We ran r2SCAN ΔSCF on r2SCAN+rVV10 geometries on a surface Al atom (bonded to F and 3 N; 1.7 Å below the adsorbate-free surface's top heavy atom) beside intact adsorbed HBr on AlN(0001) surface with three F atoms per four surface Al atoms (θ = 1.00 nm⁻²) (remark: its lab check passed, but had no case like this; the slab has an unscreened polarization field; at best metastable, as a reacted form is lower; a bond of the surface opens) and found that its final-state (screening) part of the Al 2p3/2 shift (relative to the substrate's own line) is 0.41 eV.